DFT results

Crystal  Functional  Remark  Result
Au/Cu(100), single adatom at a close-packed step  transition-state theory on r²SCAN+rVV10  this method missed its lab check on barriers  adatom jump rate per path on the terrace at 25 °C 120 s⁻¹; adatom jump rate per path on the terrace at 100 °C 14000 s⁻¹; adatom jump rate per path on the terrace at 250 °C 3.1e+06 s⁻¹; adatom jump rate per path on the terrace at 400 °C 6.1e+07 s⁻¹
Ir/Ir(100), single adatom at a close-packed step  transition-state theory on r²SCAN+rVV10  this method missed its lab check on barriers  adatom jump rate per path on the terrace at 25 °C 4.5e-08 s⁻¹; adatom jump rate per path on the terrace at 100 °C 0.00039 s⁻¹; adatom jump rate per path on the terrace at 250 °C 12 s⁻¹; adatom jump rate per path on the terrace at 400 °C 3800 s⁻¹
lone Mo adatom on stepped Ru(0001) at the B step (triangular microfacet)  transition-state theory on r²SCAN+rVV10 with PBEsol's prefactor  this method missed its lab check on barriers; the slab's magnetism may be an artefact  adatom jump rate per path on the terrace at 25 °C 290 s⁻¹; adatom jump rate per path on the terrace at 100 °C 30000 s⁻¹; adatom jump rate per path on the terrace at 250 °C 6.1e+06 s⁻¹; adatom jump rate per path on the terrace at 400 °C 1.1e+08 s⁻¹
Rh/Rh(111), single adatom at an A-type step with alternating Rh and Si edge atoms  transition-state theory on RPBE with PBEsol's prefactor  the same calculation in r2SCAN+rVV10 missed its lab check on barriers; the adatom is metastable, as it's lower once it enters or rearranges the surface; the added element's arrangement is assumed  adatom jump rate per path on the terrace at 25 °C 1.5e+10 s⁻¹; adatom jump rate per path on the terrace at 100 °C 4e+10 s⁻¹
single Mo adatom at an Cu-substituted close-packed step of Mo(110), with every second edge atom replaced by Cu  transition-state theory on r²SCAN+rVV10  this method missed its lab check on barriers; the adatom is metastable, as it's lower once it enters or rearranges the surface; the slab's magnetism may be an artefact; the added element's arrangement is assumed  adatom jump rate per path on the terrace at 25 °C 37 s⁻¹; adatom jump rate per path on the terrace at 100 °C 5400 s⁻¹; adatom jump rate per path on the terrace at 250 °C 1.5e+06 s⁻¹; adatom jump rate per path on the terrace at 400 °C 3.5e+07 s⁻¹